Computed values

Formula; Space group; Theory; Formation energy from the elements [eV per atom]
Ti5Sn3S; No. 193; r2SCAN meta-GGA; -0.70
K2TlSbO3; No. 146; r²SCAN+rVV10; -1.49
BaSbSe2I; Cmcm; DFT (PBE); -1.03
KGa2; No. 74; DFT (PBE); -0.10
BaPbBr2F2; No. 99; r²SCAN+rVV10; -2.67
LiCu2As2; No. 139; r2SCAN meta-GGA; -0.24
Co2NiP6; No. 14; r2SCAN meta-GGA; -0.50
Rb4WRe2O12; No. 164; r2SCAN meta-GGA; -2.14